zincblende beryllium sulfide, Sn<sub>Be</sub> defect, 1 in 27 by HSE => substitution energy 5.45 eV
rhombohedral ordered Sn<sub>0.1</sub>Si<sub>0.4</sub>Ge<sub>0.5</sub> in R3m, neutral Li<sub>i</sub> defect, 30-atom cell by GGA-PBEsol (remark: doubtful: it relaxed to a cell whose proportions differ from the given one's by over 8%) => mean density of states in a window of roughly ±0.4 eV centred on E<sub>F</sub> 0.202 states/eV per atom
rhombohedral CuCoLa<sub>2</sub>O<sub>6</sub>(11-20) surface in R-3, 8.2 Å film by r²SCAN (remark: doubtful) => net magnetic moment μ 0.27 μB/atom
Fe3Pt2Ni5 in P4/mmm, (110) surface, 7.3 Å film by r²SCAN => mean density of states in a window of roughly ±0.2 eV centred on E<sub>F</sub> 0.887 states/eV per atom, spin polarisation of the electronic states near the Fermi level -63.54 %, maximum local spin moment 3.348 Bohr magnetons
PBr5 in Pbcm, (001) surface, 8.4 Å film by r²SCAN => E<sub>vac</sub> − E<sub>VBM</sub> 6.31 eV
MgZr9In2 in P4/mmm, Al substituting for Mg, 1 in 4 by r²SCAN => substitution energy -1.48 eV
rhombohedral NbZr<sub>3</sub>C<sub>2</sub>N<sub>2</sub>(11-20) surface in R-3m, 4.8 Å film by r²SCAN => computed E<sub>g</sub> 0.00 eV
rhombohedral Al<sub>2</sub>Nb<sub>2</sub>Ti<sub>3</sub>(0001) surface in R-3m, 13.3 Å film by HSE => mean density of states in a window of roughly ±0.2 eV centred on E<sub>F</sub> 0.819 states/eV per atom
Pd8AuSn6 in R-3, neutral Pd vacancy (8-fold site), 30-atom cell by HSE => mean density of states in a window of roughly ±0.4 eV centred on E<sub>F</sub> 0.335 states/eV per atom
NaGaGeS4 in I-4, Fe substituting for Ge, 1 in 4 by GGA-PBEsol => net magnetic moment of the simulation cell (spin only) 4 Bohr magnetons, maximum local spin moment 2.774 Bohr magnetons
CuAl2-type iron digermanide, Sc<sub>Ge</sub> defect, 1 in 16 by HSE (remark: doubtful: it includes the strain energy of another functional's geometry) => substitution energy -1.26 eV
Cd4ZnS5, (010) film, about 10 Å thick ({110} on the underlying cubic axes), with O for the outermost S by r²SCAN => E<sub>vac</sub> − E<sub>VBM</sub> 5.47 eV
Ag4Zn3 in I4/mmm, neutral Ag vacancy (site 1 of 2), 35-atom cell by r²SCAN+D3(BJ)-ATM (remark: doubtful) => mean density of states in a window of roughly ±0.4 eV centred on E<sub>F</sub> 0.276 states/eV per atom
orthorhombic ordered BaS<sub>0.2</sub>Se<sub>0.8</sub>(1 0 0) surface in Immm, 9.2 Å film by GAM => E<sub>vac</sub> − E<sub>VBM</sub> 3.87 eV
tetragonal PtNb<sub>4</sub>Ta<sub>5</sub>(1 0 1) surface in P4/mmm, 9.6 Å film by GGA-PBEsol => mean density of states in a window of roughly ±0.2 eV centred on E<sub>F</sub> 0.990 states/eV per atom
trigonal Mn<sub>4</sub>NbZr in P-3m1 by r²SCAN => mean density of states in a window of roughly ±0.4 eV centred on E<sub>F</sub> 0.741 states/eV per atom, spin polarisation of the electronic states near the Fermi level -9.60 %, maximum local spin moment 3.437 Bohr magnetons
rhombohedral SnAu<sub>5</sub> in R32, Sb<sub>Au</sub> defect (next to 9 Au and 3 Sn), 1 in 20 by PET-MAD-S 1.6 (machine-learned potential) => substitution energy 0.62 eV
hexagonal Al<sub>3</sub>Ni<sub>2</sub>CoZr<sub>3</sub>(10-10) surface in P-62m, 5.9 Å film by HSE => mean density of states in a window of roughly ±0.2 eV centred on E<sub>F</sub> 0.569 states/eV per atom
tetragonal ZnHf<sub>2</sub>(1 0 0) surface in I4/mmm, 6.4 Å film by HSE => mean density of states in a window of roughly ±0.2 eV centred on E<sub>F</sub> 0.960 states/eV per atom
monoclinic CdAt<sub>3</sub> in C2, Te<sub>At</sub> defect (site 1 of 4), 1 in 24 by GGA-PBEsol => computed largest spacing between adjacent energy levels near the Fermi level 0.664 eV, computed E<sub>gap</sub> (HOMO-LUMO) 0.256 eV
CsCl-type ZnSc(1 1 0) surface, 11.7 Å film by DFT-LDA => computed E<sub>g</sub> 0.00 eV
orthorhombic ordered CdS<sub>0.25</sub>Se<sub>0.5</sub>Te<sub>0.25</sub> in Amm2, neutral V<sub>Se</sub> defect, 32-atom cell by HSE => average nearest-neighbor outward relaxation at the defect site -0.209 Å, largest host-atom relaxation distance 0.812 Å
orthorhombic K<sub>2</sub>CsBr<sub>3</sub> in Immm by r²SCAN => reciprocal of the direction-averaged inverse hole effective mass 1.547 m_e
PbSe in P63/mmc, (11-20) surface, 6.3 Å film by r²SCAN => nearest-neighbor distance averaged over all atoms 2.998 Å, film thickness (nucleus to nucleus) 3.949 Å, closest atom–atom distance 2.984 Å
RhIr<sub>2</sub>Fe, (100) film, about 8 Å thick ({110} on the underlying tetragonal axes), with Ru for the outermost Fe by GGA-PBEsol => net magnetic moment μ 0.29 μB/atom
orthorhombic Ni<sub>11</sub>Pt<sub>2</sub>CoMn<sub>2</sub> in Pmmm, neutral V<sub>Mn</sub> defect (next to 12 Ni), 32-atom cell by GGA-PBEsol => mean density of states in a window of roughly ±0.4 eV centred on E<sub>F</sub> 1.429 states/eV per atom, spin polarisation of the electronic states near the Fermi level -33.26 %, net magnetic moment of the simulation cell (spin only) 27.54 Bohr magnetons, maximum local spin moment 3.256 Bohr magnetons
Hg3Zn4S7 in I-4m2, Cl substituting for S (site 2 of 4), 1 in 14 by PET-OMat-S+D3(BJ) (machine-learned potential) => substitution energy 0.08 eV
rhombohedral InLa<sub>3</sub>O in R-3m, Ge<sub>In</sub> defect, 1 in 7 by r²SCAN => substitution energy 0.15 eV
orthorhombic CdSe (cadmium selenide) in Pmmn, (1 0 0) facet, 8.6 Å film by HSE => computed E<sub>g</sub>^dir 2.236 eV [expt.: bulk CdSe (P63mc): band gap = 1.7 eV (bulk)]
tetragonal PdPtFe<sub>2</sub>(1 1 0) surface in P4/mmm, 7.6 Å film by GGA-PBEsol => mean density of states in a window of roughly ±0.2 eV centred on E<sub>F</sub> 1.006 states/eV per atom, spin polarisation of the electronic states near the Fermi level -61.40 %, maximum local spin moment 3.176 Bohr magnetons
orthorhombic ZnPtSr<sub>2</sub> in Amm2 by r²SCAN => heat of formation -0.64 eV atom⁻¹
Sc4In4Te3Se5 in Cm by r²SCAN (remark: doubtful: the cell and its end members may not have kept one structure) => ScInTe<sub>2</sub>–ScInSe<sub>2</sub> mixing energy (R3m endmembers as reference) 0.045 meV/atom